Computed values

B11 AuTi (space group P4/nmm); vdW-DF; near-Fermi-level density of states (DOS, window half-width ≈ 0.2 eV): 0.547 states/eV per atom; mean Fermi speed: 3.933 10⁵ m/s
GaBAs2 (space group R3m); LDA (remark: doubtful: it includes the strain energy of another functional's geometry); enthalpy of formation: 0.02 eV atom⁻¹
Zn2SnPbTe4 (space group R3m); PBEsol; near-Fermi-level density of states (DOS, window half-width ≈ 0.2 eV): 0.182 states/eV per atom
ZnRu2W (space group Fm-3m); MACE-MPA-0 (machine-learned potential); cell volume per atom: 14.4 Å3/atom